CaMg₄Ge₂ in P4₂/mnm, No. 136 | r2SCAN meta-GGA | enthalpy of formation: -0.36 eV atom⁻¹